Calculated properties

amorphous phase of In-Ga-Zn-O with 2:1:1 cation stoichiometry, O atom (bonded to 4 In; 2.79 Å from the defect) at interstitial H (charge -1; as H on metal; nearest metals In at 1.7 Å, Zn at 2.3 Å, Ga at 3.0 Å, In at 3.4 Å and In at 3.4 Å); r²SCAN (remark: such values missed their lab check; a learned potential made the glass; usually not the lowest form at this charge); quadrupole coupling C_Q of ¹⁷O -1.98 MHz; field-gradient asymmetry η 0.59
amorphous phase of In-Ga-Zn-O with 10:1:1 cation stoichiometry, O atom (bonded to 3 In and 1 Zn; 2.94 Å from the defect) at an O vacancy (charge +2; the missing O was bonded to 3 In and 1 Zn; nearest metals Zn at 2.3 Å, In at 2.3 Å, In at 2.4 Å, In at 2.7 Å and Zn at 3.1 Å); r²SCAN (remark: such values missed their lab check; a learned potential made the glass); quadrupole coupling C_Q of ¹⁷O 2.98 MHz; field-gradient asymmetry η 0.18
amorphous InGaZnO4 (a-InGaZnO4), O atom (bonded to 3 Ga; 2.94 Å from the defect) at an O vacancy (charge +2; the missing O was bonded to 2 Ga and 1 Zn; nearest metals Ga at 2.3 Å, Zn at 2.6 Å, Ga at 3.0 Å, Ga at 3.4 Å and Zn at 3.4 Å); r²SCAN (remark: such values missed their lab check; a learned potential made the glass); quadrupole coupling C_Q of ¹⁷O 5.07 MHz; field-gradient asymmetry η 0.41
amorphous phase of In-Ga-Zn-O with 4:1:1 cation stoichiometry, O atom (bonded to 3 In at 2.02 to 2.23 Å), undefected host, quenched structure no. 1; r2SCAN with semicore states (remark: such values missed their lab check; a learned potential made the glass); quadrupole coupling C_Q of ¹⁷O 5.59 MHz
amorphous In2O3 (a-In2O3), O atom (bonded to 4 In; 3.81 Å from the defect) at interstitial H (charge -1; as H on metal; nearest metals In at 1.8 Å, In at 2.0 Å, In at 2.2 Å, In at 3.0 Å and In at 3.4 Å); LAK on r2SCAN geometries (remark: such values missed their lab check; a learned potential made the glass; usually not the lowest form at this charge; includes a lasting rearrangement of the glass); quadrupole coupling C_Q of ¹⁷O -2.02 MHz
amorphous Ga2O3, O atom (bonded to 3 Ga at 1.86 to 1.93 Å), defect-free, quenched sample 4; r²SCAN (remark: such values missed their lab check; a learned potential made the glass); quadrupole coupling C_Q of ¹⁷O 5.79 MHz; field-gradient asymmetry η 0.55
amorphous indium-zinc oxide (2:1 In:Zn), O atom (bonded to 3 In and 1 Zn at 1.95 to 2.55 Å), undefected host, quenched structure no. 2; r²SCAN (remark: such values missed their lab check; a learned potential made the glass); quadrupole coupling C_Q of ¹⁷O 2.52 MHz; field-gradient asymmetry η 0.81
amorphous phase of In-Ga-Zn-O with 1:1:2 cation stoichiometry, O atom (bonded to 2 In and 1 Ga; 3.51 Å from the defect) at interstitial H (charge +1; as a hydroxyl; nearest metals Ga at 2.4 Å, Zn at 2.5 Å, Ga at 3.2 Å, In at 3.3 Å and In at 3.6 Å); HSE06 on r2SCAN geometries (remark: such values missed their lab check; a learned potential made the glass); quadrupole coupling C_Q of ¹⁷O 6.23 MHz
amorphous phase of In-Ga-Zn-O with 3:1:2 cation stoichiometry, O atom (bonded to 2 In and 2 Zn; 2.46 Å from the defect) (the higher in coupling of 2 such) at interstitial H (charge -1; as H on metal; nearest metals In at 1.8 Å, Zn at 1.8 Å, In at 2.8 Å, Zn at 2.8 Å and Zn at 3.0 Å); LAK on r2SCAN geometries (remark: such values missed their lab check; a learned potential made the glass; usually not the lowest form at this charge; includes a lasting rearrangement of the glass); quadrupole coupling C_Q of ¹⁷O 3.22 MHz
amorphous phase of In-Ga-Zn-O with 5:1:6 cation stoichiometry, O atom (bonded to 2 Ga and 1 Zn; 3.68 Å from the defect) at interstitial H (charge +1; as a hydroxyl; nearest metals Zn at 2.6 Å, Ga at 2.7 Å, Zn at 2.8 Å, Zn at 2.8 Å and In at 2.9 Å); HSE06 on r2SCAN geometries (remark: such values missed their lab check; a learned potential made the glass); quadrupole coupling C_Q of ¹⁷O 5.24 MHz
amorphous indium-gallium oxide (3:1 In:Ga), O atom (neighbours Ga at 1.91 Å (which has 5 O), In at 2.09 Å (5 O), In at 2.35 Å (6 O), In at 2.40 Å (6 O); 2.88 Å from the defect) at an O vacancy (charge +2; the missing O was bonded to 2 In and 1 Ga; nearest metals In at 2.1 Å, Ga at 2.4 Å, In at 2.8 Å, In at 3.1 Å and In at 3.5 Å); LAK on r2SCAN geometries (remark: such values missed their lab check; a learned potential made the glass; includes a lasting rearrangement of the glass; the sign means little, as η is near 1); quadrupole coupling C_Q of ¹⁷O 2.48 MHz; field-gradient asymmetry η 0.94
amorphous phase of In-Ga-Zn-O with 3:2:1 cation stoichiometry, O atom (bonded to 1 In, 2 Ga and 1 Zn; to 2 Ga and 1 Zn without the defect; 2.78 Å from the defect) at interstitial H (charge -1; as a hydroxyl; nearest metals Ga at 2.4 Å, Zn at 2.6 Å, In at 2.7 Å, Ga at 2.8 Å and In at 2.9 Å); r²SCAN (remark: such values missed their lab check; a learned potential made the glass; it may ionize in a larger cell; metals trap two of the electrons, and in HSE06 such forms are almost never as stable as charge +1; the sign means little, as η is near 1); quadrupole coupling C_Q of ¹⁷O 2.87 MHz; field-gradient asymmetry η 0.95
amorphous gallium-zinc oxide (5:1 Ga:Zn), O atom (bonded to 1 Ga and 3 Zn at 1.83 to 2.32 Å), undefected host, quenched structure no. 1; LAK on r2SCAN geometries (remark: such values missed their lab check; a learned potential made the glass; the sign means little, as η is near 1); quadrupole coupling C_Q of ¹⁷O 3.51 MHz
amorphous phase of In-Ga-Zn-O with 4:2:3 cation stoichiometry, O atom (bonded to 1 In and 2 Zn at 1.89 to 2.02 Å), undefected host, quenched structure no. 1; r²SCAN (remark: such values missed their lab check; a learned potential made the glass); quadrupole coupling C_Q of ¹⁷O 4.73 MHz; field-gradient asymmetry η 0.15
amorphous Ga-Zn oxide (Ga:Zn = 1:1), O atom (bonded to 2 Ga and 1 Zn; 2.98 Å from the defect) at an O vacancy holding one H (charge +1; as H on metal; the missing O was bonded to 3 Ga; nearest metals Ga at 1.7 Å, Ga at 2.0 Å, Ga at 2.7 Å, Zn at 3.2 Å and Zn at 3.2 Å); HSE06 on r2SCAN geometries (remark: such values missed their lab check; a learned potential made the glass); quadrupole coupling C_Q of ¹⁷O 4.98 MHz
amorphous phase of In-Ga-Zn-O with 1:3:2 cation stoichiometry, O atom (bonded to 2 Ga and 1 Zn; 3.24 Å from the defect) at an O vacancy holding one H (charge +1; as H on metal; the missing O was bonded to 1 In, 1 Ga and 1 Zn; nearest metals Zn at 1.8 Å, In at 2.2 Å, Ga at 2.7 Å, Zn at 3.3 Å and Zn at 3.7 Å); LAK on r2SCAN geometries (remark: such values missed their lab check; a learned potential made the glass); quadrupole coupling C_Q of ¹⁷O 4.47 MHz